{"compound": "ordered In₀.₆Ga₀.₄As₀.₃P₀.₅Sb₀.₂", "space_group": "Cm, monoclinic", "method": "DFT (r2SCAN)", "enthalpy of mixing ΔH_mix from the R3m end members In₃Ga₂P₄Sb and In₃Ga₂As₄Sb [meV per atom]": 5.703}
{"compound": "In6Ga4As5P3Sb2", "space_group": "Cm", "method": "MS0", "remark": "doubtful: it includes the strain energy of another functional's geometry", "enthalpy of mixing ΔH_mix from the R3m end members In₃Ga₂P₄Sb and In₃Ga₂As₄Sb [meV per atom]": 6.664}